DFT results

Compound, Space group, Case, Functional, Remark, Result
"TiSi(210) surface reaction CH2CH* → CH2C* + H* (Si-terminated slab, cell edges b < c < a)", -, -, harmonic transition-state theory on RPBE//rev-vdW-DF2, -, "log10 of the forward rate constant in s⁻¹ (200 °C) 5.0; log10 of the forward rate constant in s⁻¹ (300 °C) 6.4; log10 of the forward rate constant in s⁻¹ (400 °C) 7.5; log10 of the backward rate constant in s⁻¹ (300 °C, per site at unit coverages) 8.8"
an extra F atom in amorphous MoN, -, "in one cell, at the highest saddle of the easiest endless path, with nearby atoms Mo 2.07, Mo 2.13, N 2.26, N 2.30, N 2.35, Mo 2.40, Mo 2.56 Å away, without zero-point energy", DFT-r2SCAN, "not checked against measurements; a most stable site has a host atom moved to another place, and a lower one may have been missed; for H in metallic glasses such barriers are mostly above the measured ones; a learned potential made the glass", activation energy of diffusion 2.18 eV
gas-phase adduct of SiH3N(CH3)2 with HCl preceding protonolysis to SiH3Cl and HN(CH3)2, -, spin singlet, ωB97X-D3(BJ), -, H-N distance (bond that the reaction forms) 1.64 Å; H-N Mayer bond order (bond that the reaction forms) 0.13
Ru(0001) with 1 ML of H in fcc sites, -, "C atom (bonded to 3 H and C; one of 2 alike) of intact adsorbed 3-hexyne, adsorbate coverage of 0.99 per nm²", RPBE ΔSCF on r2SCAN+rVV10 geometries, "its lab check passed, but had no case like this; at best metastable, as a reacted form is lower; a bond of the surface opens", "core-level C 1s binding energy (from the Fermi level, calibrated to one measured line) 284.64 eV"
(101) facet of polar orthorhombic ZrO2 (space group Pca21), -, "polar axis c, with water at a chemical potential of -1.0 eV from a free molecule's energy at 0 K, lowest termination found, mean of both sides, with H⁺ taken off on the polarization's positive face and H⁺ added on its negative one", r2SCAN+rVV10, not checked against measurements, water coverage 8.1 H2O per nm²
"Cr-doped m-HfO2 (P21/c), 18.8 cat% Cr, with 4.69% compensating O vacancies", -, "fully relaxed Hf26Cr6O61 supercell, one special quasi-random structure", r2SCAN+rVV10, not checked against measurements, Hill bulk modulus 188 GPa; Hill shear modulus 90 GPa
pristine W(110) compared with an amorphous Si3N4 surface carrying 4.3 NH2 and 4.3 NH groups per nm², -, "initial uptake of tris(dimethylamino)silane after the inhibitor aniline (100 Pa; a layer with a one-molecule gap in each cell wherever it stays), under 10 Pa of precursor", transition-state theory on optB88-vdW//r2SCAN+rVV10 (no better than guessing on published processes), "r2SCAN+rVV10 missed its lab check on sticking probabilities; first steps on ideal surfaces, not a film's selectivity; one patch of a glass that a learned potential made; the reference surface relaxed to a lower form; the slab has a lower form; this approach missed its lab check on selectivity; uptake on W(110) is rough", log10 of the uptake rate on W(110) over that on Si3N4 (150 °C) 10.6; log10 of the uptake rate on W(110) over that on Si3N4 (250 °C) 9.9; log10 of the uptake rate on W(110) over that on Si3N4 (350 °C) 9.3
w-AlN, -, "S–O defect pair (S_N–O_N), net charge 0 e", DFT-r2SCAN, "such values missed their lab check, which had only other elements", "initial-state Al 2p binding-energy shift from the perfect crystal (one atom 1.7 Å from the defect's centre) -0.30 eV; initial-state Al 2p binding-energy shift from the perfect crystal (one atom 2.5 Å from the defect's centre, the 4th highest in value of 4 sorts there) 0.04 eV; initial-state Al 2p binding-energy shift from the perfect crystal (one atom 2.5 Å from the defect's centre, the 3rd highest in value of 4 sorts there) 0.20 eV; initial-state Al 2p binding-energy shift from the perfect crystal (one atom 2.5 Å from the defect's centre, the 2nd highest in value of 4 sorts there) 0.29 eV; initial-state Al 2p binding-energy shift from the perfect crystal (one atom 2.5 Å from the defect's centre, the highest in value of 4 sorts there) 0.35 eV; initial-state Al 2p binding-energy shift from the perfect crystal (one atom 3.1 Å from the defect's centre) 0.14 eV"
1L-HfS2 on polar 1L-Ga2S3 (α-In2Se3 type), -, "1×1/1×1 stack, matching strain applied to the polar layer, its polarization P switched away → toward HfS2", rev-vdW-DF2 with spin-orbit coupling, not checked against measurements, change in the valence band offset (HfS2's edge minus the polar layer's) -1.337 eV; change in the mean electrostatic potential at HfS2's atoms relative to the polar layer's 1.337 V
clean AlAs(110), -, "reaction PH3(g) → PH2* + H* (dissociative adsorption; PH2 goes to the Al atom and H to the As atom) at two bonded surface atoms (bare Al and bare As), 1.36 nm² cell", HSE06-D3(BJ)//r2SCAN+rVV10, r2SCAN+rVV10 missed its lab check on barriers, activation barrier (from the adsorbed state) 1.44 eV; transition-state energy (relative to the separated reactants) 0.29 eV; reverse barrier 1.09 eV
reaction AlH(Cp)* → Al(Cp)* + H* on Al/Ir-terminated IrAl(110), -, -, optB88-vdW//rev-vdW-DF2, this method puts whole depositions too far uphill, reaction energy (each species adsorbed separately) -0.54 eV
gas-phase dissociative ionization e⁻ + Rh(NMe2)2 → Rh(NMe2) + NMe2⁺ + 2 e⁻, -, -, PBE0-D3(BJ)//ωB97X-D3(BJ), "not checked against measurements; a ground state's spin is unsure; the ion is taken intact, though it has a lower isomer", thermochemical threshold energy at 0 K 11.29 eV
C on Se's site in free-standing monolayer SnSe (puckered), -, -, dielectric-dependent range-separated hybrid r2SCAN, an unsure charge correction; such values missed their lab check, transition level above valence band (+2/0) 0.25 eV; transition level below conduction band (+2/0) 1.94 eV; transition level relative to the vacuum level (+2/0) -4.83 eV; transition level above valence band (0/-2) 1.16 eV; transition level below conduction band (0/-2) 1.03 eV; transition level relative to the vacuum level (0/-2) -3.92 eV
Si-doped Pbcn Hf0.5Zr0.5O2 (12.5 cat.% Si), -, "fully relaxed Hf14Zr14Si4O64 supercell, one special quasi-random structure", HSE06 on r2SCAN+rVV10 geometries, not checked against measurements, energy relative to the antipolar Pbca phase -75.5 meV per formula unit
C, Fd-3m, "N on C's site next to a vacancy of C, charge -2, spin 1/2, about Cs symmetry, nucleus: N with 3 C at 1.46 Å, part of the defect, 2.73 Å from the atom with the most spin", DFT-HSE06, -, principal ¹⁴N hyperfine value (smallest in size) -2.30 MHz; principal ¹⁴N hyperfine value (middle in size) -2.54 MHz; principal ¹⁴N hyperfine value (largest in size) -2.93 MHz; core-polarization part of the isotropic ¹⁴N hyperfine coupling -0.05 MHz
Si(001)-(2×1) slab with the remaining surface sites passivated by chlorine, -, "band of the antisymmetric As-Cl stretch of Cl bonded to As (one mode per cell) at the reacting site after the step AsCl3(g) → AsCl2* + Cl* (at the two atoms of one dimer (bare Si and bare Si)), cell area 2.4 nm²", r2SCAN+rVV10, "not checked against measurements; this method's intensities are noisy on Si and Ge, and weak ones by twofold or more; the product may have lower forms", "infrared intensity (per cell, field normal to the surface) 1.3 km/mol"
an adatom of Cl on free-standing monolayer MoSi2N4, -, -, rev-vdW-DF2, not checked against measurements, binding energy of the free neutral atom to the sheet (positive if bound) 1.58 eV
bare Mo(110), -, "reaction Hf(NMe2)4 → C8H23HfN4* + H* (by C-H scission; Hf(NMe2)4 = tetrakis(dimethylamido)hafnium) at a full inhibitor layer of bis(dimethylamino)dimethylsilane (bound by SiMe2(NMe2)2 → SiC6H17N2* + ½ H2; 2.0 per nm²), 1.54 nm² cell", rev-vdW-DF2//r2SCAN+rVV10, "not checked against measurements; an unconfirmed saddle; the inhibitors move aside, over an unknown barrier", "transition-state energy (relative to the separated reactants) 1.17 eV; activation barrier (from the adsorbed state) 1.73 eV; shift of the transition-state energy by the inhibitor (inhibited less uninhibited surface, each at its best site) 3.99 eV"
thermal ALD of NbSi2 on Si-terminated NbSi2(10-12) using NbI5 and then Si2H6, -, "doses: 10 Pa for 2 s then 100 Pa for 10 s, with 5 s purges", a mean-field microkinetic model on RPBE//rev-vdW-DF2 (worse than guessing on published processes), "this model missed its lab check; some by-products' volatility is assumed; saturation is unsure, as dense layers rebuild the surface; etching; that may be false, as this functional puts deposition too far uphill; the amount may depend on the film's assumed reach", net Nb growth per cycle (100 °C) -2.4 atoms/nm²; net Si growth per cycle (100 °C) -4.8 atoms/nm²; net Nb growth per cycle (200 °C) -5.0 atoms/nm²; net Si growth per cycle (200 °C) -10 atoms/nm²; net Nb growth per cycle (300 °C) -5.0 atoms/nm²; net Si growth per cycle (300 °C) -10 atoms/nm²
"alpha-cristobalite SiO2 (101) surface, single silanol coverage 4.9 /nm²", -, "reaction O-Hf(OEt)3* → O-Hf(OH)(OEt)2* + CH2=CH2 (alkene elimination; following O-H* + Hf(OEt)4 → O-Hf(OEt)3* + EtOH; the grafted Hf is bonded to one O and one OH of the surface), 1.63 nm² surface cell", rev-vdW-DF2//r2SCAN+rVV10, not checked against measurements, "reaction energy (to the separated products) 0.86 eV; reaction energy (to the separated products, at the best site found) 0.80 eV; reaction energy (to the adsorbed products, before desorption) 0.58 eV; desorption energy of the gaseous product 0.29 eV"
amorphous In-Ga-Zn oxide (In:Ga:Zn = 1:1:2), -, "O atom (bonded to 2 Ga and 1 Zn; 2.17 Å from the defect) at an O vacancy (charge +2; the missing O was bonded to 2 Ga and 1 Zn; nearest metals Zn at 1.9 Å, Ga at 2.2 Å, Zn at 2.5 Å, Zn at 2.6 Å and Ga at 2.9 Å)", LAK on r2SCAN geometries, such values missed their lab check; a learned potential made the glass; includes a lasting rearrangement of the glass, quadrupole coupling C_Q of ¹⁷O -4.53 MHz
reaction TiCpCl* → TiCl* + (Cp)* on Si-terminated C54-TiSi2(111), -, -, harmonic transition-state theory on rev-vdW-DF2, this method missed its lab check on barriers; the saddle is mainly another motion than the bond's breaking, log10 of the forward rate constant in s⁻¹ (200 °C) 0.0; log10 of the forward rate constant in s⁻¹ (300 °C) 2.4; log10 of the forward rate constant in s⁻¹ (400 °C) 4.0
TMA on the clean Ti(0001) surface, -, "coverage 0.84 per nm², reacted: split into AlC3H7 (on Ti) and 2 × H (on Ti), 2 C-H bonds opened", r2SCAN+rVV10, "this method missed its lab check; the slab's magnetism is unchecked; the slab's magnetism is probably much exaggerated; counts from the monomer, though the vapour can be largely dimers; other products may be lower", reactive adsorption energy from the gas (negative if exothermic) -4.44 eV
gas-phase electron-impact dissociative ionization e + WCl(NH2) → WCl⁺ + NH2 + 2e, -, -, B2GP-PLYP-D3(BJ)//ωB97X-D3(BJ), not checked against measurements; a ground state's spin is unsure, thermochemical threshold energy at 0 K 12.10 eV
the gas-phase reaction Hf(NMe2)2(OH)2 → Hf(NMe2)2(OH) + OH, -, -, a collision-limit estimate on CCSD(T)//PBE0-D3(BJ), not checked against measurements, log10 of an upper bound on the high-pressure rate constant in s⁻¹ (200 °C) -43.3; log10 of an upper bound on the high-pressure rate constant in s⁻¹ (300 °C) -32.8; log10 of an upper bound on the high-pressure rate constant in s⁻¹ (400 °C) -25.4
neutral H atom interacting with a neutral He atom in vacuum, -, "most stable electronic state found, E = 0 for the dissociated atoms", scalar-relativistic Hartree-Fock, not checked against measurements, interaction energy (0.05 Å apart) 468.7 eV; interaction energy (0.07 Å apart) 306.8 eV; interaction energy (0.1 Å apart) 188.0 eV; interaction energy (0.125 Å apart) 134.5 eV; interaction energy (0.15 Å apart) 100.3 eV; interaction energy (0.2 Å apart) 60.37 eV
reduced-density amorphous InGaZnO4 (ρ = 4.75 g cm⁻³), -, "In atom (neighbours O at 2.06, 2.08, 2.10 and 2.23 Å; nearest metal Zn at 3.00 Å; 2.46 Å from the defect) at an O vacancy holding two H (charge +1; as H2; the missing O was bonded to 2 In, 1 Ga and 1 Zn; nearest metals Zn at 2.2 Å, Ga at 2.3 Å, In at 2.6 Å, In at 2.6 Å and Ga at 3.2 Å)", LAK on r2SCAN geometries, a learned potential made the glass; this form is never the stable one in HSE06, net s spin on the atom (in its PAW sphere) 0.003 electrons; net p spin on the atom (in its PAW sphere) 0.003 electrons; net d spin on the atom (in its PAW sphere) 0.003 electrons
bixbyite In2O3, Ia-3, "In vacancy (V_In), charge -2, spin 1/2, on the In site with 6 O at a mean 2.19 Å, about C1 symmetry, nucleus: O with 3 In at 2.09 to 2.15 Å, 3.04 Å from the atom with the most spin", DFT-HSE06, this charge is never the stable one, isotropic ¹⁷O hyperfine coupling a -9.96 MHz; axial ¹⁷O hyperfine coupling b (A∥ = a + 2b) -7.38 MHz; quadrupole coupling eQVzz/h of ¹⁷O 2.92 MHz; field-gradient asymmetry η 0.49; net spin on the atom (in its Voronoi cell) 0.042 electrons; net s spin on the atom (in its PAW sphere) 0.002 electrons
gas-phase reaction InH2(NEtMe) → InH(NEtMe) + H, -, -, a collision-limit estimate on PBE0-D3(BJ), not checked against measurements, log10 of an upper bound on the high-pressure rate constant in s⁻¹ (200 °C) -14.9; log10 of an upper bound on the high-pressure rate constant in s⁻¹ (300 °C) -9.4; log10 of an upper bound on the high-pressure rate constant in s⁻¹ (400 °C) -5.5
OH-terminated amorphous HfO2 (6.7 OH nm⁻²), -, "HfCl4 adsorbed on a full inhibitor layer of (dimethylamino)trimethylsilane (bound by SiMe3(NMe2) + H* → SiC3H9* + C2H7N; 2.5 per nm²), less one molecule per cell,, 1.19 nm² supercell", transition-state theory on ωB97M-V//r2SCAN+rVV10, not checked against measurements; one patch of a glass that a learned potential made; with estimated vibrations, Arrhenius activation energy of molecular desorption (250 °C) 2.59 eV; log10 of the rate constant of molecular desorption in s⁻¹ (150 °C) -12.7; log10 of the rate constant of molecular desorption in s⁻¹ (250 °C) -6.8; log10 of the rate constant of molecular desorption in s⁻¹ (350 °C) -2.8
CH3CH(CH3)NCHCHNH adsorbed on Ni/Si-terminated NiSi(111), -, -, RPBE//rev-vdW-DF2, the same calculation in rev-vdW-DF2 missed its lab check on binding energies; the surface itself rearranges, harmonic free energy of adsorption at 10 Pa (200 °C) -0.29 eV; harmonic free energy of adsorption at 10 Pa (300 °C) 0.04 eV; harmonic free energy of adsorption at 10 Pa (400 °C) 0.37 eV
gaseous SF5Cl, -, name: chloropentafluorosulfur, r2SCAN-D4//ωB97X-D3(BJ), this method's mean absolute error is over its lab check's limit, adiabatic electron affinity 2.89 eV